DFT results

| crystal | symmetry | system | method | result |
|---|---|---|---|---|
| Ti2Ga | P63/mmc | (10-10) surface, 3.9 Å film | PBEsol | mean distance to the nearest neighbour 2.585 Å; distance between the film's outermost nuclei 2.571 Å; shortest distance between two atoms 2.531 Å |
| cubic boron phosphide(110) surface | - | 11.3 Å film | PBE | mean distance to the nearest neighbour 1.939 Å; distance between the film's outermost nuclei 9.919 Å; shortest distance between two atoms 1.896 Å |
| ordered PbS0.6Se0.2Te0.2(11-20) surface | R3m | 6.4 Å film | PBEsol | mean distance to the nearest neighbour 2.715 Å; distance between the film's outermost nuclei 4.626 Å; shortest distance between two atoms 2.519 Å |
| MgZnO2 | P3m1 | (11-20) surface, 9.9 Å film | PBE | mean distance to the nearest neighbour 1.948 Å; distance between the film's outermost nuclei 8.319 Å; shortest distance between two atoms 1.885 Å |
| Sn4Ir(110) surface | Ccce | 11.3 Å film | PBE | mean distance to the nearest neighbour 2.712 Å; distance between the film's outermost nuclei 10.38 Å; shortest distance between two atoms 2.673 Å |
| ordered Sn0.5Si0.5O2(100) surface | P-421m | 9.1 Å film | PBE | mean distance to the nearest neighbour 1.767 Å; distance between the film's outermost nuclei 8.826 Å; shortest distance between two atoms 1.643 Å |
| PtMgO2(11-20) surface | R-3m | 5.9 Å film | PBE | mean distance to the nearest neighbour 1.950 Å; distance between the film's outermost nuclei 4.592 Å; shortest distance between two atoms 1.911 Å |
| magnesium metavanadate (MgV2O6) | C2/m | (010) facet, 5.2 Å film | PBE | mean distance to the nearest neighbour 1.735 Å; distance between the film's outermost nuclei 5.070 Å; shortest distance between two atoms 1.640 Å |
| MnP-type nickel germanide(010) surface | - | 3.5 Å film | PBE | mean distance to the nearest neighbour 2.388 Å; distance between the film's outermost nuclei 2.639 Å; shortest distance between two atoms 2.388 Å |
| SnGe4C(11-20) surface | P3m1 | 5.9 Å film | PBE | mean distance to the nearest neighbour 2.272 Å; distance between the film's outermost nuclei 5.151 Å; shortest distance between two atoms 1.501 Å |
| Co3ZnSi5 | P3m1 | (11-20) surface, 5.7 Å film | PBE | mean distance to the nearest neighbour 2.314 Å; distance between the film's outermost nuclei 4.293 Å; shortest distance between two atoms 2.282 Å |
| Al3NPSb(010) surface | Cm | 5.4 Å film | r²SCAN | mean distance to the nearest neighbour 2.078 Å; distance between the film's outermost nuclei 4.785 Å; shortest distance between two atoms 1.804 Å |
| WTaGe2Si2(010) surface | Amm2 | 9.3 Å film | PBEsol | mean distance to the nearest neighbour 2.598 Å; distance between the film's outermost nuclei 7.381 Å; shortest distance between two atoms 2.491 Å |
| SrBa2Si6(11-20) surface | P-3m1 | 4.0 Å film | PBEsol | mean distance to the nearest neighbour 2.677 Å; distance between the film's outermost nuclei 2.387 Å; shortest distance between two atoms 2.281 Å |
| rhombohedral Sb | R-3m | (0001) surface, 11.0 Å film | PBEsol | mean distance to the nearest neighbour 2.922 Å; distance between the film's outermost nuclei 8.922 Å; shortest distance between two atoms 2.918 Å |
| Ru3Rh4 | C2/m | (100) surface, 13.4 Å film | PBE | mean distance to the nearest neighbour 2.627 Å; distance between the film's outermost nuclei 12.40 Å; shortest distance between two atoms 2.543 Å |
| RhAsI | P3m1 | sheet, 2 layers | PBE+D3(BJ) | mean distance to the nearest neighbour 2.550 Å; height between the outermost atoms 8.192 Å; mean spacing of the layers 5.374 Å |
| Pb6S5Se(100) surface | C2/m | 6.4 Å film | PBE | mean distance to the nearest neighbour 2.689 Å; distance between the film's outermost nuclei 4.234 Å; shortest distance between two atoms 2.552 Å |
| WTa(100) surface | Cmmm | 11.2 Å film | PBEsol | mean distance to the nearest neighbour 2.696 Å; distance between the film's outermost nuclei 9.497 Å; shortest distance between two atoms 2.624 Å |
| FeCo3 | P4/mmm | (110) surface, 5.3 Å film | PBE | mean distance to the nearest neighbour 2.468 Å; distance between the film's outermost nuclei 3.574 Å; shortest distance between two atoms 2.446 Å |
| ZrCo2Si2(100) surface | I4/mmm | 7.4 Å film | PBEsol | mean distance to the nearest neighbour 2.327 Å; distance between the film's outermost nuclei 5.862 Å; shortest distance between two atoms 2.194 Å |
| BAlN2(11-20) surface | P3m1 | 7.1 Å film | PBEsol | mean distance to the nearest neighbour 1.593 Å; distance between the film's outermost nuclei 6.006 Å; shortest distance between two atoms 1.437 Å |
| Cd3SSeTe(010) surface | Imm2 | 8.9 Å film | PBE | mean distance to the nearest neighbour 2.620 Å; distance between the film's outermost nuclei 7.226 Å; shortest distance between two atoms 2.510 Å |
| SnPdAg2(010) surface | P21/m | 7.0 Å film | PBEsol | mean distance to the nearest neighbour 2.766 Å; distance between the film's outermost nuclei 4.870 Å; shortest distance between two atoms 2.666 Å |